DFT results

r2SCAN+rVV10 predicts that butanal adsorbed on hydroxylated α-Al2O3(0001), with 15.3 bridging OH per nm² (coverage 0.73 per nm², intact) has a deformation energy of the surface of 0.07 eV, a deformation energy of the adsorbate of 0.01 eV, an interaction energy of the deformed adsorbate and surface of -0.80 eV and a nonlocal dispersion term of the adsorption energy of -0.32 eV. harmonic transition-state theory on optB88-vdW//rev-vdW-DF2 predicts that CCHC(C)O* + O* → CCC(C)O* + OH* on Mo(321) (remark: the same calculation in rev-vdW-DF2 missed its lab check on barriers) has a log10 of the forward rate constant in s⁻¹ (200 °C, per site at unit coverages) of -5.7, a log10 of the forward rate constant in s⁻¹ (300 °C, per site at unit coverages) of -2.3, a log10 of the forward rate constant in s⁻¹ (400 °C, per site at unit coverages) of 0.0 and a log10 of the backward rate constant in s⁻¹ (300 °C, per site at unit coverages) of 4.3.